Simulation summary

[r2SCAN] Ti3NbFe2 [P4/mmm]: mean density of states in a window of roughly ±0.2 eV centred on E_F = 0.536 states/eV per atom
[r2SCAN] tetragonal Hf₅Ru₄Ni [P4/mmm], (101) surface, 12.5 Å film (remark: doubtful: the cells may differ in a second way, such as a distortion that only some of them made, so their differences needn't come from the stated change): mean density of states in a window of roughly ±0.2 eV centred on E_F = 0.545 states/eV per atom